- ScRu6P4 (P-6m2, no. 187), cell and coordinates from the r²SCAN meta-GGA: DFT (r2SCAN) resistivity–mean free path product for transport along a, constant-λ approximation 43.4 ×10⁻¹⁶ Ω m², ρ₀λ product along c (constant mean free path approximation) 9.71 ×10⁻¹⁶ Ω m², ρλ product (constant mean free path, from the direction-averaged conductivity) 20.1 ×10⁻¹⁶ Ω m²
- lanthanum ditelluride (Pma2, no. 28), r²SCAN meta-GGA geometry, axes labelled c, a, b from longest to shortest: hybrid DFT (HSE06) (remark: without dispersion, so weakly bound layers or chains may lie too far apart; its Fermi surface is small, so slight doping could change this greatly) resistivity–mean free path product for transport along a, constant-λ approximation 535 ×10⁻¹⁶ Ω m², ρ₀λ product along b (constant mean free path approximation) 959 ×10⁻¹⁶ Ω m², ρ₀λ product along c (constant mean free path approximation) 3990 ×10⁻¹⁶ Ω m², ρλ product (constant mean free path, from the direction-averaged conductivity) 949 ×10⁻¹⁶ Ω m²
- MgNiGe (Pnma, no. 62): DFT (r2SCAN) (remark: not checked against measurements) resistivity–mean free path product for transport along a, constant-λ approximation 21.4 ×10⁻¹⁶ Ω m², ρ₀λ product along b (constant mean free path approximation) 9.89 ×10⁻¹⁶ Ω m², ρ₀λ product along c (constant mean free path approximation) 15.1 ×10⁻¹⁶ Ω m², directionally averaged resistivity–mean free path product, constant-λ approximation 14.0 ×10⁻¹⁶ Ω m²
- Zr2Ni2Sn (P4/mbm, no. 127): DFT (PBEsol) (remark: not checked against measurements; the phonons aren't converged; the lattice has imaginary phonons at 295 K in one or more functionals) resistivity–mean free path product for transport along a, constant-λ approximation 28.8 ×10⁻¹⁶ Ω m², ρ₀λ product along c (constant mean free path approximation) 8.28 ×10⁻¹⁶ Ω m², directionally averaged resistivity–mean free path product, constant-λ approximation 15.8 ×10⁻¹⁶ Ω m²
- Sr3Al2Sn2 (Immm, no. 71), r2SCAN-relaxed structure, a < b < c: DFT (PBEsol) resistivity–mean free path product for transport along a, constant-λ approximation 26.8 ×10⁻¹⁶ Ω m², ρ₀λ product along b (constant mean free path approximation) 38.5 ×10⁻¹⁶ Ω m², ρ₀λ product along c (constant mean free path approximation) 236 ×10⁻¹⁶ Ω m², ρλ product (constant mean free path, from the direction-averaged conductivity) 44.4 ×10⁻¹⁶ Ω m²
- YNiAl3 (Pnma, no. 62), r²SCAN meta-GGA geometry, axes labelled c, a, b from longest to shortest: DFT (PBEsol) resistivity–mean free path product for transport along a, constant-λ approximation 31.0 ×10⁻¹⁶ Ω m², ρ₀λ product along b (constant mean free path approximation) 9.75 ×10⁻¹⁶ Ω m², ρ₀λ product along c (constant mean free path approximation) 41.5 ×10⁻¹⁶ Ω m², ρλ product (constant mean free path, from the direction-averaged conductivity) 18.9 ×10⁻¹⁶ Ω m²
- PtHg (P4/mmm), r2SCAN structure: r2SCAN + spin-orbit coupling resistivity–mean free path product for transport along a, constant-λ approximation 15.8 ×10⁻¹⁶ Ω m², ρ₀λ product along c (constant mean free path approximation) 8.81 ×10⁻¹⁶ Ω m², ρλ product (constant mean free path, from the direction-averaged conductivity) 12.5 ×10⁻¹⁶ Ω m²
- LaNiBN (P4/nmm, no. 129), cell and coordinates from the r²SCAN meta-GGA: hybrid DFT (HSE06) resistivity–mean free path product for transport along a, constant-λ approximation 11.1 ×10⁻¹⁶ Ω m², ρ₀λ product along c (constant mean free path approximation) 24.7 ×10⁻¹⁶ Ω m², ρλ product (constant mean free path, from the direction-averaged conductivity) 13.6 ×10⁻¹⁶ Ω m²
- La2Ni2I (P-6m2, no. 187), cell and coordinates from the r²SCAN meta-GGA: DFT (r2SCAN) (remark: without dispersion, so weakly bound layers or chains may lie too far apart) resistivity–mean free path product for transport along a, constant-λ approximation 17.2 ×10⁻¹⁶ Ω m², ρ₀λ product along c (constant mean free path approximation) 57.2 ×10⁻¹⁶ Ω m², ρλ product (constant mean free path, from the direction-averaged conductivity) 22.4 ×10⁻¹⁶ Ω m²
- SrPt3Al2 (P6/mmm): DFT (r2SCAN) (remark: not checked against measurements; the lattice has imaginary phonons at 295 K in one or more functionals) resistivity–mean free path product for transport along a, constant-λ approximation 34.7 ×10⁻¹⁶ Ω m², ρ₀λ product along c (constant mean free path approximation) 7.33 ×10⁻¹⁶ Ω m², directionally averaged resistivity–mean free path product, constant-λ approximation 15.5 ×10⁻¹⁶ Ω m²
- BaPtIn2 (Cmcm, no. 63), DFT-r2SCAN optimised structure, a0 < c0 < b0: DFT (r2SCAN) resistivity–mean free path product for transport along a, constant-λ approximation 22.8 ×10⁻¹⁶ Ω m², ρ₀λ product along b (constant mean free path approximation) 24.1 ×10⁻¹⁶ Ω m², ρ₀λ product along c (constant mean free path approximation) 19.0 ×10⁻¹⁶ Ω m², ρλ product (constant mean free path, from the direction-averaged conductivity) 21.8 ×10⁻¹⁶ Ω m²
- C36 NbZn2 (P63/mmc), r2SCAN structure: DFT (PBEsol) resistivity–mean free path product for transport along a, constant-λ approximation 32.9 ×10⁻¹⁶ Ω m², ρ₀λ product along c (constant mean free path approximation) 32.5 ×10⁻¹⁶ Ω m², ρλ product (constant mean free path, from the direction-averaged conductivity) 32.8 ×10⁻¹⁶ Ω m²
- PdSn (Pnma, no. 62), r²SCAN meta-GGA geometry, axes labelled c, a, b from longest to shortest: DFT (PBEsol) resistivity–mean free path product for transport along a, constant-λ approximation 15.6 ×10⁻¹⁶ Ω m², ρ₀λ product along b (constant mean free path approximation) 15.3 ×10⁻¹⁶ Ω m², ρ₀λ product along c (constant mean free path approximation) 20.6 ×10⁻¹⁶ Ω m², ρλ product (constant mean free path, from the direction-averaged conductivity) 16.8 ×10⁻¹⁶ Ω m²
- LuAgSn (P-62m, no. 189), cell and coordinates from the r²SCAN meta-GGA: DFT (PBEsol) resistivity–mean free path product for transport along a, constant-λ approximation 92.6 ×10⁻¹⁶ Ω m², ρ₀λ product along c (constant mean free path approximation) 40.2 ×10⁻¹⁶ Ω m², ρλ product (constant mean free path, from the direction-averaged conductivity) 64.6 ×10⁻¹⁶ Ω m²
- niobium digermanide (P6222, no. 180), cell and coordinates from the r²SCAN meta-GGA: DFT (r2SCAN) resistivity–mean free path product for transport along a, constant-λ approximation 17.5 ×10⁻¹⁶ Ω m², ρ₀λ product along c (constant mean free path approximation) 18.4 ×10⁻¹⁶ Ω m², ρλ product (constant mean free path, from the direction-averaged conductivity) 17.8 ×10⁻¹⁶ Ω m²
- CsCl-type MgPd, cell and coordinates from the r²SCAN meta-GGA: DFT (r2SCAN) (remark: the lattice has imaginary phonons at 295 K in one or more functionals) resistivity–mean free path product, constant-λ approximation 8.03 ×10⁻¹⁶ Ω m²
- SrZn2Ge2 (I4/mmm), r2SCAN structure: LAK resistivity–mean free path product for transport along a, constant-λ approximation 29.0 ×10⁻¹⁶ Ω m², ρ₀λ product along c (constant mean free path approximation) 42.6 ×10⁻¹⁶ Ω m², ρλ product (constant mean free path, from the direction-averaged conductivity) 32.4 ×10⁻¹⁶ Ω m²
- MoZn7 (Fm-3m, no. 225), cell and coordinates from the r²SCAN meta-GGA: hybrid DFT (HSE06) resistivity–mean free path product, constant-λ approximation 16.3 ×10⁻¹⁶ Ω m²
- Y2Ni2Ga (Immm), r2SCAN structure, axes a < b < c: hybrid DFT (HSE06) resistivity–mean free path product for transport along a, constant-λ approximation 10.8 ×10⁻¹⁶ Ω m², ρ₀λ product along b (constant mean free path approximation) 32.5 ×10⁻¹⁶ Ω m², ρ₀λ product along c (constant mean free path approximation) 14.4 ×10⁻¹⁶ Ω m², ρλ product (constant mean free path, from the direction-averaged conductivity) 15.6 ×10⁻¹⁶ Ω m²
- NbIr (Pmma, no. 51), r2SCAN-optimized geometry with lattice parameters b < c < a: r2SCAN + spin-orbit coupling resistivity–mean free path product for transport along a, constant-λ approximation 12.3 ×10⁻¹⁶ Ω m², ρ₀λ product along b (constant mean free path approximation) 6.66 ×10⁻¹⁶ Ω m², ρ₀λ product along c (constant mean free path approximation) 8.83 ×10⁻¹⁶ Ω m², ρλ product (constant mean free path, from the direction-averaged conductivity) 8.70 ×10⁻¹⁶ Ω m²
- Rh2Al9 (P21/c, no. 14), r2SCAN-relaxed structure, a < b < c: DFT (PBEsol) ρλ product (constant mean free path, from the direction-averaged conductivity) 25.2 ×10⁻¹⁶ Ω m²
- SrNi2Ge (P63/mmc): LAK (remark: not checked against measurements) resistivity–mean free path product for transport along a, constant-λ approximation 7.54 ×10⁻¹⁶ Ω m², ρ₀λ product along c (constant mean free path approximation) 97.0 ×10⁻¹⁶ Ω m², directionally averaged resistivity–mean free path product, constant-λ approximation 10.9 ×10⁻¹⁶ Ω m²
- LiYCu2P2 (P-3m1, no. 164), cell and coordinates from the r²SCAN meta-GGA: DFT (r2SCAN) resistivity–mean free path product for transport along a, constant-λ approximation 94.6 ×10⁻¹⁶ Ω m², ρ₀λ product along c (constant mean free path approximation) 83.9 ×10⁻¹⁶ Ω m², ρλ product (constant mean free path, from the direction-averaged conductivity) 90.7 ×10⁻¹⁶ Ω m²
- LaPd2Ga (Pnma, no. 62), r2SCAN-relaxed structure, c < b < a: hybrid DFT (HSE06) resistivity–mean free path product for transport along a, constant-λ approximation 26.5 ×10⁻¹⁶ Ω m², ρ₀λ product along b (constant mean free path approximation) 19.6 ×10⁻¹⁶ Ω m², ρ₀λ product along c (constant mean free path approximation) 28.5 ×10⁻¹⁶ Ω m², ρλ product (constant mean free path, from the direction-averaged conductivity) 24.2 ×10⁻¹⁶ Ω m²